DFT results

CsKTeCl6 [F-43m], +4.5% biaxial strain in the (111) plane | WC | hole effective mass m$_{h}$* harmonically averaged over directions: 2.639 m0
CaPbTi$_{2}$O$_{6}$ [Pmm2] | DFT-PBE (remark: doubtful) | hole effective mass m$_{h}$* harmonically averaged over directions: 1.409 m0
layered perovskite Na$_{2}$La$_{2}$Ti$_{3}$O$_{10}$, (001) plane strained biaxially by +1.5% | DFT-PBEsol (remark: doubtful) | hole effective mass m$_{h}$* harmonically averaged over directions: 1.631 m0
beta-tridymite silicon dioxide [P6$_{3}$/mmc], (0001) biaxial strain, ε$_{∥}$ = +2.4%, ε$_{⊥}$ = 0 | AM05 (remark: doubtful) | hole effective mass m$_{h}$* harmonically averaged over directions: 1.481 m0
Pb$_{2}$SnGeS$_{6}$ [Amm2] | DFT-PBE (remark: doubtful) | hole effective mass m$_{h}$* harmonically averaged over directions: 0.907 m0
Pb$_{4}$Sn$_{3}$Se$_{7}$ [R-3m] | vdW-DF (remark: doubtful) | hole effective mass m$_{h}$* harmonically averaged over directions: 0.132 m0
monoclinic ordered In0.25Ga0.25Al0.5P [Pm], under uniaxial strain of -1.5% in the [010] direction | DFT-PBEsol | hole effective mass m$_{h}$* harmonically averaged over directions: 0.360 m0 | strain energy per atom: 1.832 meV/atom | uniaxial tensile stress (negative in compression): -1.787 GPa
MgZnAl4O8 [Cm], -0.75% biaxial strain in the (001) plane | DFT-PBE | hole effective mass m$_{h}$* harmonically averaged over directions: 3.589 m0 | strain energy per atom: 1.019 meV/atom | mean in-plane stress σ$_{∥}$ (positive = tensile): -1.979 GPa
BaGa$_{2}$HfO$_{6}$ [I-42m] | DFT-PBE | hole effective mass m$_{h}$* harmonically averaged over directions: 1.024 m0
Y$_{2}$HfSiO$_{7}$ [Cm], uniaxially strained by +1% along [001], zero transverse strain | DFT (LDA) (remark: doubtful) | hole effective mass m$_{h}$* harmonically averaged over directions: 1.605 m0
ZnPbO$_{2}$ [P4mm], uniaxially strained by -3% along [100], zero transverse strain | DFT (LDA) (remark: doubtful) | hole effective mass m$_{h}$* harmonically averaged over directions: 0.680 m0
LiBSiO$_{4}$ [I-4] | DFT-PBE | hole effective mass m$_{h}$* harmonically averaged over directions: 2.322 m0
In$_{3}$Se$_{2}$S [Cm], (100) plane strained biaxially by +1% | DFT (LDA) | hole effective mass m$_{h}$* harmonically averaged over directions: 0.107 m0 | strain energy per atom: 1.042 meV/atom | mean in-plane stress σ$_{∥}$ (positive = tensile): 0.594 GPa
MgZnO$_{2}$ [Cm], (001) biaxial strain, ε$_{∥}$ = -3%, ε$_{⊥}$ = 0 | DFT-PBEsol (remark: doubtful) | hole effective mass m$_{h}$* harmonically averaged over directions: 0.956 m0
MgAl$_{2}$ZrO$_{6}$ [R32] | DFT-r2SCAN | hole effective mass m$_{h}$* harmonically averaged over directions: 0.895 m0
Sc$_{2}$AlN$_{3}$ [P-3m1], uniaxial [0001] strain of -1.2% | GLLB-SC | hole effective mass m$_{h}$* harmonically averaged over directions: 0.414 m0